Computed values

Crystal & Space group & Case & Method & Remark & Result \\
\hline
Co(Me-amd) adsorbed on Si-terminated CoSi2(111) & - & Me-amd: N,N'-dimethylacetamidinate & optB88-vdW//rev-vdW-DF2 & the same calculation in rev-vdW-DF2 missed its lab check & formation energy (against Co(s), CH4(g), NH3(g) and H2(g)) 2.34 eV \\
AlCl₃ adsorbed on hydroxylated α-Al₂O₃(11̄02), with 4.1 terminal OH and 4.1 bridging OH per nm² & - & adsorbed without dissociation, 0.82/nm² & r²SCAN+rVV10 & partly dissociated, with a bond stretched by over 18%; a bond of the surface opens & deformation energy of the surface 2.21 eV; deformation energy of the adsorbate 2.64 eV; interaction energy of the deformed adsorbate and surface -8.32 eV; nonlocal dispersion term of the adsorption energy -0.50 eV; zero-point energy change on adsorption 0.05 eV; highest harmonic wavenumber of the adsorbate 673 cm-1 \\
freestanding (011)-oriented HfO$_2$ thin film 4 cation layers thick, cut from the ferroelectric orthorhombic Pca2_1 phase & - & polar axis along c, 3 H$_2$O adsorbed on each surface and 1 H⁺ transferred from the positive to the negative surface per 37 Å² cell & r²SCAN+rVV10 & not checked against measurements & change from the bulk in the spacing between cation layers 1 and 2 (counted from the polarization's positive face) -6.4 %; change from the bulk in the spacing between cation layers 2 and 3 (counted from the polarization's positive face) 3.9 %; change from the bulk in the spacing between cation layers 3 and 4 (counted from the polarization's positive face) -5.4 % \\
outward N diffusion at Ir(111) & - & from the preferred subsurface site in the top 2.15 Å to the preferred adsorption site, at 1.7 N atoms per nm² & r²SCAN+rVV10 + harmonic transition-state theory on rescaled rev-vdW-DF2 geometries and vibrations & - & log10 of the rate constant in s⁻¹ (200 °C) 11.8; log10 of the rate constant in s⁻¹ (300 °C) 12.1; log10 of the rate constant in s⁻¹ (400 °C) 12.2 \\
non-crystalline In-Zn oxide of metal composition In:Zn = 1:5 & - & O atom (neighbours Zn at 1.93 Å (which has 4 O), Zn at 1.97 Å (4 O), In at 2.08 Å (5 O)), melt-quench model no. 1, without defects & DFT (r2SCAN) & not checked against measurements; a learned potential made the glass & initial-state O 1s binding-energy shift (relative to its element's mean in the defect-free film) -0.24 eV \\
ZrNi$_2$Si$_2$ & I4/mmm & - & PBEsol + Boltzmann transport & the same calculation in r2SCAN missed its lab check & phonon-limited resistivity at 373 K (along a) 19.9 μΩ cm; phonon-limited resistivity at 373 K (along c) 11.1 μΩ cm; phonon-limited resistivity at 373 K (averaged over directions) 15.8 μΩ cm \\
C & Fd-3m & O$_\text{C}$ defect, charge state -1, 1 unpaired electron, free-carrier scattering neglected & HSE06 (partly with r²SCAN force constants) + T-matrix and Boltzmann transport & the same calculation in r2SCAN missed its lab check on dopants that give free carriers; leaves out scattering by the defect's spin or reorientation; rough, as its spin state depends on the k-points & lattice thermal conductivity at 300 K (1e17 defects/cm³) 2600 W/(m K); lattice thermal conductivity at 300 K (1e18 defects/cm³) 2450 W/(m K); lattice thermal conductivity at 300 K (1e19 defects/cm³) 1750 W/(m K); lattice thermal conductivity at 300 K (1e20 defects/cm³) 774 W/(m K); lattice thermal conductivity at 300 K (1e21 defects/cm³) 290 W/(m K) \\
Si & - & Pd$_\text{Si}$ defect, charge +1, spin 1/2, about C3v symmetry, nucleus: Si with 4 Si at 2.35 to 2.36 Å, 3.76 Å from the atom with the most spin, mean of 3 alike & DD-PBE0 on HSE06 geometries & the isotropic part lacks core polarization & isotropic ²⁹Si hyperfine coupling a -18.7 MHz; axial ²⁹Si hyperfine coupling b (A∥ = a + 2b) -4.35 MHz \\
4H-SiC & P63mc & W on Si's site, 4H polytype, charge +1, spin 1/2, on the quasi-cubic site of Si, about Cs symmetry, nucleus: Si with 4 C at 1.87 to 1.90 Å, 3.09 Å from the atom with the most spin & DD-PBE0 on HSE06 geometries & the isotropic part lacks core polarization & isotropic ²⁹Si hyperfine coupling a -71.5 MHz; axial ²⁹Si hyperfine coupling b (A∥ = a + 2b) -3.88 MHz \\
low quartz (SiO$_2$) & - & Os$_\text{Si}$ defect, charge +1, spin 1/2, about C2 symmetry, nucleus: O with 1 Si at 1.67 Å and 1 Os at 1.83 Å, 1.83 Å from the atom with the most spin, mean of 2 alike & hybrid DFT (HSE06) & - & net p spin on the atom (in its PAW sphere) 0.062 electrons \\
surface reaction COH_ads → OH_ads + C$_{ads}$ over Ru(10-15) & - & - & RPBE//rev-vdW-DF2 & not checked against measurements & reaction energy (each species adsorbed separately) -0.93 eV \\
pristine am-InGaZnO$_4$ surface & - & C atom (bonded to 3 F and C; C-F 1.33 to 1.39 Å, C-C 1.51 Å) of intact adsorbed hexafluoroacetylacetone (enol), adsorbate coverage of 0.86 per nm² & PBEsol ΔSCF on r²SCAN+rVV10 geometries & its lab check passed, but had no case like this; one small patch, and a learned potential made the glass; at best metastable, as a reacted form is lower; a bond of the surface opens & core-level C 1s binding energy (from the vacuum level of the adsorbate-free surface, calibrated to one measured line) 297.88 eV \\
otherwise clean Ge(001)-2×1 with one As atom as the first atom's dimer partner & - & reaction H* + H* → H2(g) (recombinative desorption) at neighbouring atoms of two dimers in one row (Ge-H and Ge-H), in-plane supercell area 2.56 nm² & r²SCAN+rVV10 & not checked against measurements & reaction energy (to the separated products) 1.31 eV; reaction energy (to the adsorbed products, before desorption) 1.26 eV; desorption energy of the gaseous product 0.05 eV \\
Sn substituting for one Si atom at a depth of 1.9 Å in Si-terminated NbSi$_2$(10-12) & - & - & rev-vdW-DF2 & - & height of Sn above the clean surface's top atoms -1.80 Å; displacement of Sn from the lattice site 0.10 Å; distance from Sn to the nearest Si 2.66 Å; distance from Sn to the nearest Nb 2.68 Å; Bader charge of Sn -0.17 e; largest displacement of a host atom 0.41 Å \\
amorphous phase of In-Ga-Zn-O with 5:1:6 cation stoichiometry & - & H atom (neighbours Zn at 1.68 Å (which has 4 O), Zn at 1.99 Å (4 O); nearest O at 2.35 and 2.55 Å) at interstitial H (charge 0; as H on metal; nearest metals Zn at 1.7 Å, Zn at 2.0 Å, Zn at 2.5 Å, In at 2.6 Å and Zn at 3.0 Å) & LAK on r²SCAN geometries & a learned potential made the glass; the structure isn't a minimum in HSE06; this form is never the stable one in HSE06 & net s spin on the atom (in its PAW sphere) 0.156 electrons \\
V_W in free-standing monolayer WSi$_2$N$_4$ & - & - & r²SCAN+rVV10 & not checked against measurements & formation energy when neutral (from bcc W) 7.55 eV \\
clean copper (111) surface & - & reaction RuO4 → RuO3* + O* at a full inhibitor layer of 1,3-dimethylimidazol-2-ylidene (bound by IMe → C5H7N2* + ½ H2; 3.4 per nm²), 1.48 nm² surface unit cell, gas-phase pressure of 10 Pa & transition-state theory on rev-vdW-DF2//r²SCAN+rVV10 & not checked against measurements; the inhibitors move aside, over an unknown barrier; with estimated vibrations & Arrhenius activation energy of the reaction from the adsorbed state (250 °C) 0.91 eV; log10 of the rate constant of the reaction from the adsorbed state in s⁻¹ (250 °C) 4.5; log10 of the reverse rate constant in s⁻¹ (250 °C) 7.3; log10 of the forward rate per site in s⁻¹, ignoring the reverse reaction (250 °C) 4.0 \\
gaseous SiMe2(OEt)2 & - & name: diethoxydimethylsilane & ωB97X-D3(BJ) & - & zero-point energy 5.931 eV \\
Ruddlesden-Popper form of Ba$_4$Hf$_3$O$_{10}$ & - & stress-free I4/mmm structure, axes of the undistorted Ruddlesden-Popper cell, a ≤ b & PBEsol on r²SCAN+rVV10 geometries & not checked against measurements & mean Born effective charge of Ba along a 2.67 e; mean Born effective charge of Ba along b 2.67 e; mean Born effective charge of Ba along c 2.87 e; mean Born effective charge of Hf along a 5.79 e; mean Born effective charge of Hf along b 5.79 e; mean Born effective charge of Hf along c 5.52 e \\
an interstitial N2 molecule in amorphous In2O3 & - & charge 0, as an N2 molecule, with N bonded to no metal, and N bonded to no metal & DFT (r2SCAN) & a learned potential made the glass & N-N bond length 1.093 Å; highest harmonic wavenumber of the defect's atoms, with the host held 2387 cm-1; mean Bader charge of that N -0.05 e \\
GaN & - & Cu$_\text{Ga}$ defect, charge 0, spin 1, about Cs symmetry, nucleus: Ga with 4 N at 1.94 to 1.96 Å, 3.18 Å from the atom with the most spin & hybrid DFT (HSE06) & the isotropic part lacks core polarization & isotropic ⁶⁹Ga hyperfine coupling a -19.6 MHz; axial ⁶⁹Ga hyperfine coupling b (A∥ = a + 2b) 1.50 MHz \\
Sc$_2$C$_3$ & I-43d & - & rev-vdW-DF2 & not checked against measurements; has imaginary modes & harmonic enthalpy of formation at 298 K -0.420 eV/atom \\
the reaction CCHCHCHCCH2CH2CO* → CCHCHCHCCHCH2CO* + H* on Rh(111) & - & - & optB88-vdW//rev-vdW-DF2 & the same calculation in rev-vdW-DF2 missed its lab check & activation barrier from the adsorbed reactant 0.79 eV \\
hydrogenated amorphous silicon carbonitride (SiCN:H) with 39% H (modelled as Si36N22C28H54) & - & reaction Si-CH3 + HCl → Si-Cl + CH4 of one molecule with one Si-CH3 bond, lowest found in a search over such bonds & r²SCAN+rVV10 & barely checked against measurements; the glass is a bond-switching model; probably about 0.2 eV too low, to judge by coupled cluster on molecules; a higher saddle may lie on the way & transition-state energy (relative to the free gas and the empty glass) 0.57 eV \\